Simulation summary

| Compound | Space group | Theory | Volume [A^3/atom] |
|---|---|---|---|
| TaMnCo2 | Fm-3m | r²SCAN | 13.1 |